Simulation summary

1. tetragonal Be3O4Zn (space group I-42m): DFT-r2SCAN ΔH_f -2.56 eV per atom
2. orthorhombic Ac2OTe4 (space group Amm2): r2SCAN, from the optical spectrum free-carrier plasma energy 5.67 eV
3. monoclinic Br4RbSc (space group P21), temperature: 300: Boltzmann equation in PET-MAD, on a structure that the potential relaxed and DFT didn't mode-averaged relative phonon linewidth ⟨Γ/ω⟩ (MLFF + BTE, 300 K) 10.58 %
4. LiCrN2 (space group I-42d), gap: HSE06, wavelength: 248, period: 100, width: 30, height: 150: r2SCAN, with independent particles film refractive index at 248 nm 2.03, extinction coefficient k of the film at 248 nm 1.39